Calculated properties

Q: What does r²SCAN+rVV10 give for a neutral Pb atom on Si's site in clean Si(001)-(2×1) surface, εxx = εyy = −3.0% (slab model with a 2.22 nm² lateral cell) (remark: this method missed its lab check)?
A: The segregation energy from the ninth atomic layer to the sixth atomic layer (negative if favourable) is -0.04 eV.